Calculations on monoclinic ordered TiMo0.5W0.5S4 (Pm, No. 6) with GFN1-xTB (tight binding) (remark: doubtful: it relaxed to a cell whose proportions differ from the given one's by over 8%) yield a bulk modulus of 56 GPa.

Calculations on the (110) surface of cubic CsO4Cl (F-43m) (11.4 Å film) with GGA-PBE yield a shortest distance between two atoms of 1.459 Å.

With r²SCAN, we obtain for a (11-20)-oriented rhombohedral HfZrCO surface (R3m, No. 160) (d_slab = 6.5 Å) a density of states within about 0.2 eV of the Fermi level of 0.522 states/eV per atom.

Calculations on a Bi atom occupying a Zn lattice site in rhombohedral ordered Mg0.6Zn0.4O (R-3m, No. 166) (1 in every 14 substituted) with r2SCAN+D3(BJ) yield a substitution energy of 5.3 eV.

With GGA-PBE, we obtain for a neutral O interstitial in ilmenite-type LiTaO3 (R-3) (40-atom cell, from the pure elements) a formation energy of 1.2 eV.

With r²SCAN, we obtain for Fe substituting for Ti (site 1 of 2) in Ba2SrTi3O9 (Pm) (1 in 6) a lattice constant a of 5.645 Å, a lattice constant b of 3.944 Å, a lattice constant c of 8.960 Å, a mean distance from the doped site to its 6 nearest neighbours of 1.983 Å and a change in volume per atom of -0.649 %.

Calculations on hexagonal ordered W0.5Mo0.5STe (P-6m2, No. 187) with PBE+D3(BJ) yield a calculated gap between filled and empty levels of 0.000 eV.

With PBE+D3(BJ), we obtain for an As atom occupying a Te lattice site (site 1 of 6) in monoclinic ordered WSe0.5Te1.5 (Pm, No. 6) (1 in every 12 substituted) a substitution energy of 0.6 eV.

With GGA-PBEsol, we obtain for monoclinic SrCd2P2 (C2/m, No. 12) a lattice constant a of 7.462 Å, a lattice constant b of 4.310 Å, a lattice constant c of 7.185 Å, a density of 5.380 g/cm³, a mean distance to the nearest neighbour of 2.708 Å and a mean distance from Sr to its 6 nearest neighbours of 3.079 Å.

Calculations on a freestanding sheet of rhombohedral boron nitride (2L) with rSCAN (remark: doubtful) yield an ionization energy of 6.0 eV.

Calculations on a Zr atom occupying a Sc lattice site in cubic Sc4Ir7Si6 (Im-3m, No. 229) (1 in every 8 substituted) with r²SCAN yield a lattice constant a of 8.029 Å, a mean distance from the doped site to its 12 nearest neighbours of 2.872 Å and a change in volume per atom of 0.195 %.

Calculations on an As atom occupying a Si lattice site (next to 5 Si, 3 Ta and 2 Ti) in orthorhombic Ta3TiSi8 (C222, No. 21) (As doping level: 12.5%) with GGA-PBEsol yield a density of states within about 0.4 eV of the Fermi level of 0.342 states/eV per atom.